Task: estimate the RPBE result for the C_Ge-F_i associate in diamond-cubic germanium (Fd-3m) (at the experimental lattice constant, q = +1, point group Cs).
Answer: bond length F-Ge (the shortest at the defect, 64-site cell, one k-point) 1.906 Å and mean distance from C to 2 Ge neighbours (for the defect's C, 64-site cell, one k-point) 2.054 Å